- Pd$_2$Ag$_3$Au (#164): r2SCAN meta-GGA average Bader volume per Pd atom 16.3 Å³, average Bader volume per Ag atom 15.7 Å³, average Bader volume per Au atom 18.7 Å³
- CrTa3Se8 (P-6m2): r2SCAN+rVV10 average Bader volume per Cr atom 10.6 Å³, average Bader volume per Ta atom 13.8 Å³, average Bader volume per Se atom 26.1 Å³